YMn2BC in Cm by r²SCAN → incompressibility 138 GPa